Computed values

Task: estimate the PBEsol on rescaled r2SCAN geometries result for a pair of O atoms occupying interstitial sites in molybdenum (Im3̄m) (108 atoms in the defect-free supercell) (remark: not checked against measurements; the interaction reaches far, so further shells and periodic images may matter; only an order of magnitude, with no vibrational entropy).
Answer: log10 of the equilibrium pairing constant (the pairs' concentration over the product of the lone atoms', all per host atom, in dilute solution at 100 °C) 12.2 and log10 of the equilibrium pairing constant (the pairs' concentration over the product of the lone atoms', all per host atom, in dilute solution at 400 °C) 6.8

Task: estimate the RPBE on rescaled r2SCAN geometries result for interstitial N paired with W substituting for Al in aluminum (Fm3̄m) (108 atoms in the defect-free supercell) (remark: not checked against measurements; the interaction reaches far, so further shells and periodic images may matter; may not be converged with the k-mesh; only an order of magnitude, with no vibrational entropy).
Answer: log10 of the equilibrium pairing constant (the pairs' concentration over the product of the lone atoms', all per host atom, in dilute solution at 100 °C) 2.4 and log10 of the equilibrium pairing constant (the pairs' concentration over the product of the lone atoms', all per host atom, in dilute solution at 400 °C) 1.8